crystal; space group; system; functional; remark; result
hexagonal LiPd; P-6m2, #187; -; HSE; not checked against measurements; "(ρ₀λ)_a, constant mean free path 9.49 ×10⁻¹⁶ Ω m²; (ρ₀λ)_c, constant mean free path 32.6 ×10⁻¹⁶ Ω m²; directionally averaged resistivity–mean free path product, constant-λ approximation 12.4 ×10⁻¹⁶ Ω m²"
tetragonal P2Rh2Sr; I4/mmm, #139; structure optimized with r2SCAN; r2SCAN + SOC; -; mean Fermi velocity v_F 5.14 ×10⁵ m/s
gaseous Sc(OMe); -; name: methoxoscandium; B2GP-PLYP-D3(BJ)//ωB97X-D3(BJ); "not checked against measurements; spin-contaminated"; "AIE 6.26 eV; vertical first electron affinity 0.12 eV; EA_adiab 0.32 eV"
amorphous InGaZnO4 with 6.9 OH per nm²; -; "surface Ga atom (bonded to 3 O, and to O of the adsorbate; 1.3 Å below the adsorbate-free surface's top heavy atom) beside intact adsorbed CO2, coverage 0.86 per nm²"; PBEsol ΔSCF on r2SCAN+rVV10 geometries; "its lab check passed, but had no case like this; one small patch, and a learned potential made the glass; the surface is metastable, as it has a lower form; its calibration, in a metal, may not carry over; at best metastable, as a reacted form is lower; a bond of the surface opens"; Ga 2p3/2 core-level binding energy (CLBE, from the surface's pre-adsorption vacuum level, aligned to one measured peak) 1122.21 eV